Simulation summary

PBE+D3(BJ) gives W4SeS7 (R3m) a volume of 17.7 Å³ per atom.

r2SCAN+SOC predicts that Th2AlH4 (I4/mcm) has a formation energy of -0.51 eV per atom.

LDA gives AlWCAs (P3m1) a density of states within about 0.2 eV of the Fermi level of 0.535 states/eV per atom and a mean Fermi velocity of 6.568 10⁵ m/s.

rVV10 predicts that PbZnO2 (P4mm) has a formation energy of -1.17 eV per atom.